Relaxed structures from a DFT study of Ca on B's site at the coherent twin boundary on (111) in BP (F-43m); a rotation twin

They can include metastable forms, forms that only their symmetry keeps from distorting, and reference structures, such as a clean host or a free molecule. Many lattices were held, and may come from another functional. Learned potentials proposed many of the starting structures, and made any amorphous part.

A periodic cell with the fault and a point defect at one site (167 B, 1 Ca and 168 P atoms, charge -1), relaxed in r2SCAN:
336
Lattice="9.6139 -5.5506 0 0 11.1011 0 0 0 36.678" pbc="T T T"
P 4.805 -2.774 1.927
P 8.011 -2.774 1.928
P 0.001 0 1.932
P 3.205 0 1.932
P 6.407 0.003 1.928
P 1.604 2.776 1.932
P 4.808 2.776 1.932
P 8.013 2.774 1.929
P 0 5.549 1.926
P 3.207 5.551 1.929
P 6.412 5.552 1.926
P 1.603 8.325 1.932
B 6.406 -3.697 2.575
B 1.604 -0.924 2.586
B 4.807 -0.924 2.583
B 8.008 -0.923 2.575
B 3.206 1.85 2.586
B 0.001 1.851 2.582
B 6.411 1.853 2.583
B 1.604 4.627 2.581
B 4.813 4.629 2.579
B 8.012 4.625 2.581
B 0.001 7.396 2.579
B 3.204 7.4 2.582
P 6.402 -3.695 4.532
P 9.61 -3.697 4.543
P 1.604 -0.926 4.55
P 4.807 -0.924 4.546
P 8.004 -0.919 4.533
P 3.207 1.851 4.55
P 6.411 1.854 4.544
P 1.605 4.629 4.541
P 4.817 4.632 4.538
P 8.011 4.623 4.542
P 0.001 7.39 4.538
P 3.203 7.399 4.544
B 7.999 -4.618 5.174
B 6.409 -1.848 5.196
B 9.602 -1.84 5.174
B 1.597 0.93 5.208
B 4.814 0.928 5.198
B 8.009 0.925 5.195
B 3.22 3.708 5.179
B 6.412 3.702 5.207
B 1.604 6.474 5.207
B 4.807 6.48 5.195
B 0.002 9.235 5.179
B 3.207 9.245 5.198
P 9.603 -1.832 7.123
P 3.232 3.717 7.129
P 7.991 6.478 7.123
P 0 9.22 7.129
P 3.218 -1.856 7.157
P 6.409 -1.849 7.163
P 1.622 0.915 7.18
P 4.82 0.919 7.158
P 8.008 0.922 7.16
P 6.416 3.701 7.179
P 1.607 6.472 7.178
P 4.808 6.483 7.16
B 4.815 -2.777 7.825
B 8.017 -2.777 7.8
B 3.249 -0.024 7.809
B 6.417 -0.004 7.825
B 9.604 0.007 7.827
B 1.613 2.826 7.751
B 4.811 2.769 7.82
B 8.013 2.759 7.834
B 9.576 5.518 7.75
B 3.22 5.559 7.834
B 6.399 5.558 7.827
B 1.611 8.328 7.819
P 1.646 3.581 9.508
P 8.933 5.11 9.504
P 4.821 -2.778 9.819
P 8.009 -2.772 9.788
P 3.296 -0.05 9.773
P 6.421 -0.008 9.818
P 9.566 0.053 9.824
P 7.985 2.715 9.834
P 4.813 2.763 9.808
P 3.246 5.607 9.834
P 6.341 5.568 9.824
P 1.617 8.329 9.808
Ca 1.041 1.246 10.148
B 3.231 -1.861 10.464
B 6.409 -1.848 10.469
B 9.575 -1.774 10.467
B 4.832 0.909 10.464
B 7.97 0.914 10.488
B 9.597 3.601 10.489
B 6.4 3.699 10.473
B 3.285 3.768 10.49
B 1.601 6.487 10.473
B 4.797 6.521 10.488
B 7.926 6.474 10.467
P 8.023 -4.631 12.437
P 3.211 -1.851 12.434
P 6.418 -1.853 12.435
P 4.812 0.924 12.434
P 8.01 0.921 12.443
P 0.013 3.697 12.437
P 3.215 3.695 12.443
P 6.407 3.695 12.435
P 1.608 6.483 12.435
P 4.812 6.483 12.442
P 0.011 9.249 12.442
P 1.636 0.908 12.629
B 6.419 -3.702 13.095
B 4.813 -0.927 13.088
B 8.019 -0.93 13.095
B 0.006 1.849 13.138
B 6.411 1.845 13.099
B 3.236 1.858 13.143
B 1.612 4.628 13.086
B 4.812 4.628 13.097
B 8.016 4.618 13.086
B 0.002 7.399 13.097
B 3.212 7.404 13.099
B 1.614 10.148 13.142
P 6.418 -3.7 15.061
P 9.601 -3.69 15.079
P 4.814 -0.927 15.054
P 8.017 -0.93 15.061
P 3.234 1.861 15.084
P 6.414 1.851 15.062
P 1.609 4.624 15.053
P 4.815 4.626 15.062
P 8.018 4.624 15.053
P 0.006 7.397 15.061
P 3.208 7.4 15.062
P 1.61 10.148 15.084
B 4.813 -2.777 15.712
B 8.009 -2.772 15.738
B 0.005 -0.003 15.714
B 3.214 -0.003 15.717
B 6.415 -0.001 15.712
B 1.61 2.775 15.715
B 4.824 2.782 15.739
B 8.018 2.774 15.712
B 0.006 5.547 15.712
B 3.211 5.549 15.712
B 6.417 5.55 15.712
B 1.607 8.311 15.739
P 4.813 -2.776 17.675
P 8.011 -2.773 17.688
P 0.005 -0.002 17.675
P 3.213 -0.003 17.676
P 6.415 -0.002 17.675
P 1.608 2.775 17.675
P 4.821 2.779 17.689
P 8.018 2.775 17.675
P 0.007 5.547 17.675
P 3.21 5.548 17.675
P 6.417 5.549 17.675
P 1.608 8.315 17.688
B 8.017 -4.627 18.333
B 3.21 -1.854 18.333
B 6.411 -1.849 18.338
B 1.609 0.923 18.328
B 4.814 0.924 18.333
B 8.018 0.923 18.328
B 0.005 3.699 18.333
B 3.212 3.699 18.333
B 6.42 3.702 18.339
B 1.608 6.468 18.338
B 4.813 6.474 18.328
B 0.006 9.248 18.333
P 8.017 -4.628 20.292
P 3.21 -1.852 20.292
P 6.412 -1.85 20.294
P 1.608 0.923 20.289
P 4.813 0.923 20.292
P 8.017 0.924 20.289
P 0.005 3.699 20.292
P 3.21 3.699 20.292
P 6.418 3.701 20.295
P 1.608 6.47 20.295
P 4.812 6.474 20.289
P 0.005 9.249 20.292
B 6.414 -3.702 20.945
B 1.607 -0.927 20.945
B 4.811 -0.926 20.949
B 8.016 -0.926 20.945
B 0.005 1.849 20.945
B 3.21 1.849 20.945
B 6.415 1.849 20.946
B 1.607 4.622 20.949
B 4.813 4.624 20.946
B 8.018 4.625 20.949
B 0.005 7.398 20.946
B 3.21 7.398 20.946
P 6.413 -3.702 22.905
P 1.607 -0.926 22.904
P 4.811 -0.926 22.907
P 8.016 -0.926 22.905
P 0.005 1.849 22.904
P 3.209 1.849 22.905
P 6.414 1.849 22.905
P 1.607 4.623 22.907
P 4.812 4.624 22.905
P 8.017 4.624 22.907
P 0.004 7.399 22.905
P 3.209 7.399 22.905
B 4.811 -2.777 23.559
B 8.016 -2.777 23.558
B 0.005 -0.001 23.559
B 3.208 -0.001 23.559
B 6.413 -0.001 23.559
B 1.607 2.773 23.56
B 4.811 2.774 23.558
B 8.016 2.774 23.559
B 0.004 5.549 23.559
B 3.209 5.549 23.56
B 6.414 5.549 23.559
B 1.607 8.324 23.558
P 4.811 -2.776 25.517
P 8.016 -2.776 25.516
P 0.004 -0.001 25.517
P 3.208 -0.001 25.517
P 6.413 -0.001 25.517
P 1.606 2.774 25.518
P 4.811 2.774 25.517
P 8.016 2.774 25.517
P 0.004 5.55 25.517
P 3.209 5.549 25.517
P 6.413 5.55 25.517
P 1.606 8.325 25.517
B 8.015 -4.627 26.172
B 3.208 -1.851 26.172
B 6.413 -1.851 26.172
B 1.606 0.924 26.173
B 4.811 0.924 26.172
B 8.015 0.924 26.172
B 0.004 3.699 26.172
B 3.208 3.699 26.172
B 6.413 3.699 26.172
B 1.606 6.475 26.172
B 4.811 6.474 26.172
B 0.004 9.25 26.172
P 8.015 -4.626 28.155
P 3.208 -1.851 28.155
P 6.413 -1.851 28.155
P 1.606 0.924 28.155
P 4.81 0.924 28.155
P 8.015 0.924 28.155
P 0.003 3.699 28.155
P 3.208 3.699 28.155
P 6.412 3.699 28.155
P 1.606 6.475 28.155
P 4.81 6.475 28.155
P 0.003 9.25 28.155
B 4.81 -2.776 28.813
B 8.015 -2.776 28.813
B 0.003 -0.001 28.813
B 3.208 -0.001 28.813
B 6.412 -0.001 28.813
B 1.605 2.774 28.813
B 4.81 2.774 28.814
B 8.015 2.774 28.813
B 0.003 5.55 28.813
B 3.208 5.55 28.814
B 6.413 5.55 28.813
B 1.605 8.325 28.813
P 4.81 -2.776 30.77
P 8.014 -2.776 30.77
P 0.003 -0.001 30.77
P 3.207 -0.001 30.77
P 6.412 -0.001 30.77
P 1.605 2.775 30.77
P 4.809 2.775 30.77
P 8.014 2.775 30.77
P 0.003 5.55 30.77
P 6.412 5.55 30.77
P 3.207 5.55 30.77
P 1.605 8.325 30.77
B 6.412 -3.701 31.423
B 1.605 -0.925 31.423
B 4.809 -0.926 31.423
B 8.014 -0.926 31.423
B 0.003 1.85 31.422
B 3.207 1.85 31.423
B 6.412 1.85 31.423
B 1.605 4.625 31.423
B 4.809 4.625 31.423
B 8.014 4.625 31.423
B 0.003 7.4 31.423
B 3.207 7.4 31.423
P 6.411 -3.701 33.382
P 1.604 -0.925 33.382
P 4.809 -0.925 33.382
P 8.014 -0.926 33.382
P 0.002 1.85 33.382
P 3.206 1.85 33.382
P 6.411 1.85 33.382
P 1.604 4.625 33.382
P 4.809 4.625 33.383
P 8.014 4.625 33.382
P 0.002 7.401 33.383
P 3.206 7.401 33.382
B 8.014 -4.626 34.034
B 6.411 -1.85 34.035
B 3.206 -1.85 34.034
B 1.604 0.925 34.035
B 4.808 0.925 34.035
B 8.013 0.925 34.034
B 0.002 3.7 34.034
B 3.207 3.7 34.035
B 6.411 3.7 34.035
B 1.604 6.476 34.035
B 4.809 6.476 34.035
B 0.002 9.251 34.035
P 8.014 -4.625 35.994
P 3.205 -1.85 35.994
P 6.41 -1.85 35.995
P 1.604 0.925 35.996
P 4.807 0.926 35.995
P 8.013 0.925 35.994
P 0.002 3.7 35.994
P 3.206 3.701 35.996
P 6.411 3.7 35.995
P 1.604 6.476 35.995
P 4.808 6.476 35.994
P 0.001 9.251 35.995
B 4.806 -2.774 36.646
B 8.013 -2.775 36.646
B 0.002 0 36.649
B 3.206 0 36.648
B 6.409 0.001 36.646
B 1.604 2.776 36.648
B 4.808 2.776 36.648
B 8.013 2.775 36.647
B 0.001 5.549 36.645
B 3.206 5.551 36.647
B 6.412 5.551 36.645
B 1.603 8.326 36.648

A periodic cell with the fault and a point defect at one site (167 B, 1 Ca and 168 P atoms, charge -1), relaxed in r2SCAN:
336
Lattice="9.6139 -5.5506 0 0 11.1011 0 0 0 36.678" pbc="T T T"
P 8.002 -2.774 1.899
P 3.212 0.003 1.931
P 6.411 -0.004 1.928
P 9.608 -0.015 1.922
P 1.599 2.777 1.928
P 4.831 2.785 1.879
P 8.01 2.766 1.923
P 3.212 5.536 1.92
P 6.414 5.55 1.929
P 9.607 5.552 1.928
P 1.601 8.277 1.857
P 4.81 8.315 1.923
B 3.246 1.89 2.53
B 1.599 10.132 2.486
B 6.412 -3.7 2.583
B 9.583 -3.682 2.562
B 4.808 -0.932 2.578
B 8.007 -0.936 2.583
B 6.411 1.846 2.58
B 9.598 1.825 2.568
B 1.603 4.624 2.587
B 4.817 4.624 2.582
B 8.013 4.619 2.585
B 3.218 7.376 2.565
P 1.574 9.202 4.197
P 3.504 2.121 4.431
P 9.504 -3.63 4.509
P 4.803 -0.918 4.544
P 6.394 -3.688 4.557
P 7.998 -0.92 4.558
P 6.447 1.842 4.557
P 9.574 1.789 4.561
P 1.596 4.626 4.56
P 8.008 4.637 4.554
P 4.845 4.672 4.563
P 3.244 7.327 4.553
Ca 1.893 0.362 4.996
B 7.977 -4.603 5.202
B 6.406 -1.845 5.21
B 9.592 -1.83 5.209
B 7.998 0.892 5.209
B 4.853 0.958 5.199
B 9.545 3.64 5.225
B 6.417 3.698 5.208
B 3.247 3.82 5.225
B 1.598 6.457 5.216
B 4.848 6.474 5.209
B 3.254 9.159 5.206
P 8.007 -4.611 7.179
P 3.187 -1.836 7.179
P 6.402 -1.834 7.176
P 9.607 -1.835 7.181
P 4.792 0.946 7.178
P 8.002 0.934 7.172
P 3.2 3.726 7.187
P 6.408 3.715 7.176
P 9.613 3.721 7.186
P 1.595 6.477 7.179
P 4.809 6.49 7.173
P 1.568 0.992 7.396
B 4.8 -2.759 7.831
B 8.005 -2.761 7.837
B 6.397 0.018 7.835
B 9.6 0.011 7.838
B 4.802 2.795 7.835
B 8.007 2.787 7.833
B 3.207 5.57 7.842
B 6.407 5.569 7.838
B 1.593 8.331 7.835
B 9.591 -5.535 7.896
B 3.189 0.024 7.88
B 1.594 2.837 7.9
P 4.802 -2.762 9.823
P 8.008 -2.763 9.827
P 6.403 0.014 9.824
P 9.606 0.015 9.826
P 4.798 2.789 9.826
P 8.004 2.786 9.824
P 3.202 5.57 9.828
P 6.403 5.564 9.826
P 1.595 8.342 9.825
P 3.211 0.006 9.854
P 1.597 2.819 9.867
P 9.588 5.555 9.864
B 7.996 -4.61 10.504
B 3.201 -1.842 10.497
B 6.405 -1.837 10.484
B 9.601 -1.827 10.505
B 1.595 0.942 10.498
B 4.806 0.939 10.498
B 8.004 0.938 10.485
B 3.206 3.725 10.505
B 6.402 3.713 10.485
B 9.603 3.706 10.501
B 1.596 6.492 10.485
B 4.803 6.491 10.486
P 6.403 -1.837 12.445
P 8.006 0.938 12.446
P 6.405 3.713 12.445
P 1.597 6.489 12.445
P 4.803 6.49 12.447
P 8.001 -4.609 12.454
P 3.2 -1.843 12.45
P 9.603 -1.833 12.455
P 1.597 0.939 12.451
P 4.806 0.941 12.451
P 3.206 3.718 12.455
P 9.609 3.707 12.453
B 6.402 -3.685 13.106
B 9.607 -3.686 13.104
B 1.597 -0.914 13.102
B 4.802 -0.913 13.1
B 8.003 -0.91 13.106
B 3.202 1.864 13.103
B 6.406 1.864 13.104
B 9.609 1.859 13.105
B 1.598 4.639 13.102
B 4.806 4.641 13.106
B 8.006 4.638 13.102
B 3.2 7.411 13.104
P 6.404 -3.688 15.063
P 9.61 -3.689 15.061
P 1.599 -0.915 15.06
P 4.803 -0.914 15.06
P 8.005 -0.913 15.063
P 3.202 1.862 15.061
P 6.407 1.862 15.062
P 9.61 1.859 15.062
P 1.599 4.637 15.061
P 4.806 4.638 15.063
P 8.008 4.636 15.061
P 3.201 7.41 15.062
B 9.61 -5.54 15.714
B 4.802 -2.764 15.716
B 8.007 -2.764 15.716
B 3.201 0.011 15.714
B 6.405 0.012 15.716
B 9.61 0.01 15.717
B 1.599 2.786 15.714
B 4.804 2.787 15.715
B 8.009 2.786 15.716
B 3.202 5.561 15.716
B 6.407 5.562 15.717
B 1.599 8.335 15.715
P 9.611 -5.542 17.673
P 4.804 -2.766 17.674
P 8.009 -2.766 17.674
P 3.202 0.009 17.673
P 6.406 0.009 17.674
P 9.611 0.008 17.675
P 1.6 2.784 17.673
P 4.805 2.785 17.674
P 8.01 2.784 17.674
P 3.202 5.559 17.674
P 6.408 5.56 17.675
P 1.6 8.334 17.674
B 8.01 -4.617 18.328
B 3.202 -1.842 18.327
B 6.406 -1.841 18.327
B 9.611 -1.842 18.328
B 1.6 0.934 18.326
B 4.804 0.934 18.327
B 8.009 0.934 18.327
B 3.202 3.709 18.327
B 6.407 3.709 18.327
B 9.612 3.709 18.327
B 1.6 6.484 18.327
B 4.805 6.484 18.327
P 8.01 -4.619 20.286
P 3.203 -1.843 20.286
P 6.407 -1.843 20.286
P 9.612 -1.844 20.286
P 1.601 0.932 20.286
P 4.805 0.932 20.286
P 8.01 0.932 20.286
P 3.203 3.707 20.286
P 6.408 3.707 20.286
P 9.612 3.707 20.286
P 1.601 6.482 20.286
P 4.805 6.483 20.286
B 6.408 -3.694 20.939
B 9.612 -3.694 20.939
B 1.601 -0.919 20.939
B 4.805 -0.919 20.939
B 8.01 -0.919 20.939
B 3.203 1.857 20.939
B 6.408 1.857 20.939
B 9.612 1.857 20.939
B 1.601 4.632 20.939
B 4.805 4.632 20.939
B 8.01 4.632 20.939
B 3.203 7.407 20.939
P 6.408 -3.696 22.897
P 1.601 -0.921 22.897
P 4.806 -0.921 22.897
P 8.011 -0.921 22.897
P -0.001 1.854 22.898
P 3.204 1.854 22.897
P 6.408 1.854 22.897
P 1.602 4.63 22.897
P 4.806 4.63 22.897
P 8.011 4.63 22.897
P -0.001 7.405 22.897
P 3.204 7.405 22.897
B 4.806 -2.771 23.55
B 8.011 -2.772 23.55
B -0.001 0.004 23.55
B 3.204 0.004 23.55
B 6.408 0.004 23.55
B 1.601 2.779 23.55
B 4.806 2.779 23.55
B 8.011 2.779 23.55
B -0.001 5.554 23.55
B 3.204 5.554 23.55
B 6.408 5.554 23.55
B 1.601 8.33 23.55
P 4.807 -2.773 25.507
P 8.011 -2.773 25.507
P 0 0.002 25.507
P 3.204 0.002 25.507
P 6.409 0.002 25.507
P 1.602 2.777 25.507
P 4.807 2.777 25.507
P 8.011 2.777 25.507
P 0 5.552 25.507
P 3.204 5.552 25.507
P 6.409 5.552 25.507
P 1.602 8.328 25.507
B 8.011 -4.624 26.161
B 3.204 -1.849 26.161
B 6.409 -1.849 26.161
B 1.602 0.926 26.16
B 4.807 0.926 26.161
B 8.011 0.926 26.161
B 0 3.702 26.161
B 3.204 3.702 26.161
B 6.409 3.702 26.161
B 1.602 6.477 26.161
B 4.807 6.477 26.161
B 0 9.252 26.161
P 8.012 -4.626 28.143
P 3.205 -1.851 28.144
P 6.41 -1.851 28.144
P 1.603 0.924 28.141
P 4.807 0.924 28.143
P 8.012 0.924 28.143
P 0 3.699 28.143
P 3.205 3.7 28.143
P 6.409 3.7 28.144
P 1.603 6.475 28.144
P 4.807 6.475 28.143
P 0 9.25 28.144
B 4.807 -2.776 28.8
B 8.012 -2.776 28.801
B 0.002 -0.001 28.799
B 3.205 -0.001 28.8
B 6.41 -0.001 28.8
B 1.603 2.773 28.799
B 4.807 2.774 28.801
B 8.012 2.774 28.8
B 0 5.55 28.8
B 3.205 5.55 28.8
B 6.409 5.55 28.8
B 1.603 8.325 28.801
P 8.012 -2.778 30.759
P 0.002 -0.002 30.756
P 3.205 -0.003 30.757
P 6.41 -0.002 30.757
P 1.603 2.77 30.755
P 4.808 2.772 30.759
P 8.013 2.773 30.757
P 0.001 5.547 30.757
P 3.205 5.547 30.757
P 6.41 5.548 30.756
P 1.603 8.323 30.759
P 4.808 8.323 30.757
B 4.807 -0.927 31.406
B 8.012 -0.928 31.409
B 0.001 1.846 31.409
B 3.205 1.846 31.41
B 6.411 1.847 31.409
B 1.603 4.618 31.403
B 4.808 4.623 31.409
B 8.014 4.624 31.404
B 0 7.397 31.409
B 3.206 7.397 31.41
B 6.41 7.398 31.409
B 1.603 10.174 31.41
P 4.807 -0.928 33.364
P 8.012 -0.929 33.369
P 0.001 1.845 33.371
P 3.206 1.845 33.371
P 6.412 1.847 33.37
P 1.603 4.614 33.359
P 4.81 4.622 33.368
P 8.016 4.624 33.361
P 0.001 7.394 33.369
P 3.206 7.394 33.37
P 6.41 7.397 33.37
P 1.604 10.172 33.372
B 3.209 -1.853 34.02
B 6.406 -1.851 34.016
B 1.604 0.921 34.027
B 4.809 0.92 34.021
B 8.013 0.92 34.024
B 0.001 3.695 34.019
B 3.206 3.695 34.018
B 6.419 3.702 34.011
B 1.603 6.457 34.008
B 4.809 6.471 34.023
B 8.013 6.471 34.02
B -0.001 9.247 34.019
P 6.404 -1.852 35.974
P 9.612 -1.857 35.98
P 1.602 0.922 35.992
P 4.812 0.923 35.983
P 8.013 0.919 35.987
P 3.212 3.693 35.979
P 6.424 3.703 35.966
P 1.604 6.449 35.96
P 4.809 6.47 35.986
P 8.012 6.473 35.983
P 0.004 9.24 35.978
P 3.204 9.241 35.981
B 7.999 -2.773 36.621
B 3.205 -0.002 36.64
B 6.41 -0.005 36.639
B 1.604 2.775 36.641
B 4.834 2.784 36.607
B 8.015 2.772 36.635
B 0.001 5.539 36.634
B 3.207 5.538 36.632
B 6.414 5.548 36.638
B 1.604 8.285 36.584
B 4.808 8.322 36.636
B 0 11.094 36.64

A periodic cell with the fault and a point defect at one site (167 B, 1 Ca and 168 P atoms, charge -1), relaxed in r2SCAN:
336
Lattice="9.6139 -5.5506 0 0 11.1011 0 0 0 36.678" pbc="T T T"
P 7.986 -2.767 1.881
P 3.21 0.001 1.929
P 6.403 -0.002 1.93
P 9.605 -0.015 1.921
P 1.604 2.777 1.929
P 4.815 2.775 1.9
P 8.007 2.763 1.924
P 3.209 5.535 1.924
P 6.405 5.545 1.929
P 9.605 5.553 1.932
P 1.602 8.277 1.859
P 4.807 8.316 1.925
B 9.571 -3.661 2.532
B 1.605 10.131 2.488
B 4.804 -0.933 2.587
B 8 -0.927 2.583
B 6.405 1.85 2.584
B 9.599 1.825 2.566
B 3.234 1.868 2.563
B 1.6 4.624 2.588
B 4.81 4.614 2.584
B 8.009 4.617 2.58
B 3.219 7.375 2.569
B 6.406 7.396 2.581
P 1.63 9.203 4.2
P 9.308 -3.428 4.431
P 3.312 1.92 4.51
P 8.015 4.632 4.545
P 4.81 -0.914 4.556
P 7.972 -0.878 4.564
P 9.573 1.776 4.554
P 6.423 1.862 4.559
P 1.607 4.626 4.561
P 4.819 4.629 4.559
P 3.243 7.338 4.562
P 6.369 7.392 4.559
Ca 1.305 0.364 4.994
B 7.963 -4.593 5.2
B 6.401 -1.853 5.209
B 9.571 -1.73 5.227
B 4.84 0.947 5.203
B 7.969 0.923 5.21
B 9.564 3.607 5.207
B 3.225 3.72 5.211
B 6.411 3.705 5.211
B 4.819 6.441 5.21
B 1.606 6.456 5.217
B 3.273 9.19 5.227
P 8.026 -4.605 7.179
P 3.205 -1.83 7.187
P 6.409 -1.835 7.177
P 4.811 0.939 7.18
P 8.009 0.939 7.174
P 0.004 3.725 7.189
P 3.211 3.715 7.183
P 6.416 3.716 7.178
P 1.609 6.476 7.18
P 4.816 6.484 7.173
P 0.017 9.264 7.18
P 1.637 0.99 7.396
B 4.811 -2.764 7.834
B 8.016 -2.756 7.837
B 6.412 0.018 7.839
B 9.612 0.019 7.843
B 4.813 2.789 7.838
B 8.018 2.791 7.832
B 3.218 5.561 7.839
B 6.421 5.568 7.836
B 1.612 8.331 7.836
B 0.015 0.024 7.881
B 3.227 0.015 7.897
B 1.61 2.835 7.901
P 4.814 -2.765 9.825
P 8.02 -2.762 9.827
P 6.416 0.013 9.827
P 4.811 2.787 9.828
P 8.017 2.788 9.824
P 0.003 5.569 9.83
P 3.213 5.565 9.828
P 6.416 5.564 9.826
P 1.61 8.341 9.826
P 9.607 -5.545 9.855
P 3.231 0.004 9.865
P 1.608 2.818 9.868
B 8.012 -4.611 10.499
B 3.215 -1.845 10.502
B 6.416 -1.838 10.486
B 9.613 -1.826 10.506
B 1.61 0.942 10.499
B 4.822 0.94 10.505
B 8.015 0.94 10.487
B 3.217 3.723 10.506
B 6.414 3.713 10.485
B 1.609 6.491 10.486
B 4.814 6.488 10.486
B 0.003 9.258 10.498
P 6.414 -1.838 12.446
P 8.016 0.939 12.447
P 6.416 3.713 12.446
P 1.608 6.488 12.446
P 4.814 6.488 12.447
P 8.014 -4.61 12.452
P 3.211 -1.844 12.454
P 1.608 0.939 12.452
P 4.818 0.941 12.455
P -0.001 3.718 12.456
P 3.217 3.717 12.456
P 0.006 9.258 12.452
B 6.413 -3.687 13.105
B 1.608 -0.914 13.103
B 4.813 -0.913 13.102
B 8.013 -0.91 13.107
B 0.004 1.864 13.105
B 3.212 1.864 13.105
B 6.417 1.865 13.107
B 1.608 4.639 13.103
B 4.816 4.64 13.107
B 8.017 4.638 13.101
B 0.006 7.41 13.105
B 3.211 7.41 13.106
P 6.413 -3.688 15.063
P 1.607 -0.915 15.061
P 4.812 -0.914 15.061
P 8.014 -0.912 15.064
P 0.004 1.862 15.062
P 3.21 1.862 15.062
P 6.416 1.863 15.064
P 1.607 4.637 15.062
P 4.814 4.638 15.064
P 8.016 4.636 15.061
P 0.005 7.41 15.063
P 3.21 7.409 15.063
B 4.811 -2.765 15.717
B 8.015 -2.764 15.716
B 0.004 0.011 15.715
B 3.209 0.01 15.715
B 6.413 0.012 15.717
B 1.607 2.786 15.715
B 4.812 2.787 15.717
B 8.017 2.786 15.717
B 0.004 5.561 15.717
B 3.21 5.56 15.717
B 6.415 5.562 15.717
B 1.607 8.335 15.716
P 4.81 -2.766 17.675
P 8.015 -2.766 17.674
P 0.003 0.009 17.674
P 3.208 0.009 17.674
P 6.412 0.009 17.675
P 1.606 2.784 17.674
P 4.811 2.784 17.675
P 8.016 2.784 17.675
P 0.003 5.559 17.675
P 3.208 5.559 17.675
P 6.413 5.56 17.675
P 1.606 8.334 17.674
B 8.015 -4.617 18.328
B 3.207 -1.842 18.328
B 6.412 -1.842 18.328
B 1.605 0.933 18.327
B 4.81 0.934 18.328
B 8.015 0.933 18.328
B 0.003 3.708 18.328
B 3.208 3.709 18.328
B 6.413 3.709 18.328
B 1.605 6.484 18.328
B 4.81 6.484 18.328
B 0.003 9.259 18.328
P 8.014 -4.619 20.286
P 3.207 -1.843 20.286
P 6.411 -1.844 20.286
P 1.604 0.932 20.286
P 4.809 0.932 20.287
P 8.014 0.932 20.286
P 0.002 3.707 20.286
P 3.207 3.707 20.286
P 6.412 3.707 20.286
P 1.604 6.482 20.286
P 4.809 6.482 20.286
P 0.002 9.258 20.286
B 6.411 -3.694 20.939
B 1.604 -0.919 20.939
B 4.809 -0.919 20.939
B 8.013 -0.919 20.939
B 0.002 1.856 20.939
B 3.206 1.856 20.939
B 6.411 1.856 20.939
B 1.604 4.632 20.939
B 4.809 4.631 20.939
B 8.013 4.632 20.939
B 0.002 7.407 20.939
B 3.206 7.407 20.939
P 6.41 -3.696 22.898
P 1.603 -0.921 22.898
P 4.808 -0.921 22.898
P 8.012 -0.921 22.898
P 0.001 1.854 22.898
P 3.205 1.854 22.898
P 6.41 1.854 22.898
P 1.603 4.63 22.898
P 4.808 4.63 22.898
P 8.012 4.63 22.898
P 0.001 7.405 22.898
P 3.205 7.405 22.898
B 4.807 -2.772 23.55
B 8.012 -2.772 23.55
B 0 0.004 23.55
B 3.205 0.004 23.55
B 6.41 0.004 23.55
B 1.603 2.779 23.55
B 4.807 2.779 23.55
B 8.012 2.779 23.55
B 0 5.554 23.55
B 3.205 5.554 23.55
B 6.41 5.554 23.55
B 1.603 8.33 23.55
P 4.806 -2.773 25.508
P 8.011 -2.773 25.508
P -0.001 0.002 25.508
P 3.204 0.002 25.508
P 6.409 0.002 25.508
P 1.602 2.777 25.508
P 4.806 2.777 25.508
P 8.011 2.777 25.508
P 0 5.553 25.508
P 3.204 5.552 25.508
P 6.409 5.552 25.508
P 1.602 8.328 25.508
B 8.011 -4.624 26.162
B 3.204 -1.849 26.162
B 6.409 -1.849 26.162
B 1.601 0.926 26.16
B 4.806 0.927 26.162
B 8.011 0.927 26.161
B -0.001 3.702 26.161
B 3.204 3.702 26.162
B 6.408 3.702 26.162
B 1.602 6.477 26.162
B 4.806 6.477 26.161
B -0.001 9.252 26.162
P 6.407 -1.851 28.144
P 9.612 -1.851 28.144
P 1.6 0.924 28.142
P 4.805 0.924 28.144
P 8.01 0.924 28.143
P 3.203 3.699 28.144
P 6.407 3.7 28.144
P 9.612 3.7 28.144
P 1.6 6.475 28.144
P 4.805 6.475 28.144
P 8.01 6.475 28.144
P 3.203 9.25 28.144
B 8.01 -2.776 28.802
B 3.202 -0.001 28.8
B 6.407 -0.001 28.801
B 9.612 -0.001 28.801
B 1.6 2.772 28.8
B 4.805 2.774 28.802
B 8.01 2.774 28.801
B 3.203 5.549 28.801
B 6.407 5.55 28.801
B 9.612 5.55 28.801
B 1.6 8.325 28.802
B 4.805 8.325 28.801
P 8.009 -2.778 30.76
P 3.201 -0.003 30.757
P 6.406 -0.002 30.757
P 9.611 -0.003 30.757
P 1.6 2.77 30.756
P 4.804 2.772 30.76
P 8.009 2.772 30.758
P 3.202 5.547 30.757
P 6.406 5.548 30.758
P 9.612 5.548 30.757
P 1.6 8.323 30.76
P 4.804 8.323 30.758
B 9.611 -3.705 31.411
B 4.802 -0.927 31.405
B 8.009 -0.928 31.409
B 3.202 1.846 31.41
B 6.407 1.847 31.41
B 9.611 1.847 31.411
B 1.6 4.618 31.404
B 4.804 4.623 31.41
B 8.009 4.623 31.407
B 3.203 7.397 31.41
B 6.406 7.398 31.41
B 1.599 10.173 31.412
P 9.61 -3.706 33.372
P 4.801 -0.927 33.362
P 8.007 -0.929 33.369
P 3.201 1.845 33.372
P 6.407 1.846 33.371
P 9.611 1.843 33.371
P 1.599 4.613 33.36
P 4.805 4.621 33.371
P 8.009 4.622 33.365
P 3.201 7.394 33.37
P 6.405 7.397 33.371
P 1.599 10.172 33.373
B 9.611 -1.856 34.02
B 6.398 -1.849 34.012
B 1.599 0.92 34.028
B 4.804 0.92 34.022
B 8.008 0.92 34.025
B 3.202 3.694 34.02
B 6.411 3.699 34.017
B 9.608 3.697 34.022
B 1.599 6.456 34.009
B 4.804 6.47 34.025
B 8.007 6.47 34.022
B 3.204 9.247 34.02
P 9.605 -1.858 35.98
P 6.393 -1.848 35.967
P 1.601 0.922 35.993
P 4.805 0.921 35.984
P 8.008 0.919 35.988
P 3.205 3.693 35.982
P 6.413 3.698 35.975
P 9.612 3.69 35.982
P 1.599 6.448 35.961
P 4.804 6.469 35.988
P 8.004 6.473 35.984
P 3.199 9.239 35.98
B 7.983 -2.767 36.609
B 3.203 -0.008 36.641
B 6.403 -0.003 36.64
B 9.61 -0.013 36.634
B 1.599 2.774 36.642
B 4.818 2.777 36.622
B 8.009 2.771 36.637
B 3.202 5.538 36.635
B 6.407 5.544 36.64
B 9.612 5.548 36.641
B 1.599 8.284 36.586
B 4.802 8.322 36.636
